With DFT-r2SCAN, we obtain for YAsO3 (R3m) a mean atoms-in-molecules (AIM) basin volume for Y of 13.6 Å^3, a mean atoms-in-molecules (AIM) basin volume for As of 19.6 Å^3 and a mean atoms-in-molecules (AIM) basin volume for O of 17.4 Å^3. Calculations on Sr3PbH2 (Cmcm) with r2SCAN+rVV10 yield a ΔE(VB1–VB2) of 0.14 eV. Calculations on ZrTi3Pd12 (P4/mmm) with DFT-r2SCAN yield a partial DOS of Zr 4d states at EF per eV and Zr atom of 0.21, a partial DOS of Ti 3d states at EF per eV and Ti atom of 1.14 and a partial DOS of Pd 4d states at EF per eV and Pd atom of 0.061. Calculations on V2NiAl (P4/mmm) with DFT-r2SCAN yield a d ln M/d ln V of 3.71 and a bulk modulus (K) of 152 GPa. With DFT-r2SCAN, we obtain for TiPd5Au2 (I4/mmm) an imaginary part of the interband dielectric function at 3 eV of 16 and an imaginary part of the interband dielectric function at 5 eV of 5.5. With r2SCAN+rVV10, we obtain for Sr2InAlTe5 (Cmc2_1) a me* along c of 0.46 m0, a me*[100] of 0.94 m0 and an electron mass parallel to the b-axis of 1.8 m0. Calculations on Ba3PtO5 (P4/mbm) with DFT-r2SCAN yield a plasma frequency ωp of 0.92 eV, an rms Fermi velocity ⟨v_F²⟩^(1/2) of 0.87 ×10⁵ m/s, a ρλ of 52.9 ×10⁻¹⁶ Ω m², a lowest plasma frequency ωp of 0.85 eV, a maximum plasma frequency of 0.95 eV and a ρ0λ along the best axis of 49.8 ×10⁻¹⁶ Ω m². Calculations on SrIrAl6 (P4/mmm) with DFT-r2SCAN yield a shortest Ir–Al bond length of 2.54 Å, a first-neighbor distance r(Al–Al) of 2.58 Å and a shortest Sr–Al bond length of 3.30 Å.